First-principles data

| Compound | Case | Theory | Remark | Total ionisation cross section σ_ion for 10 eV electrons [Å²] | Total ionisation cross section σ_ion for 12 eV electrons [Å²] | Total ionisation cross section σ_ion for 15 eV electrons [Å²] | Total ionisation cross section σ_ion for 20 eV electrons [Å²] | Total ionisation cross section σ_ion for 30 eV electrons [Å²] | Total ionisation cross section σ_ion for 50 eV electrons [Å²] |
|---|---|---|---|---|---|---|---|---|---|
| gaseous Sc(vinyl)3 | name: trivinylscandium | binary-encounter-Bethe (BEB) theory on Hartree-Fock orbitals with an ωB97M-V threshold | not checked against measurements | 0.317 | 1.75 | 4.11 | 8.03 | 13.6 | 17.9 |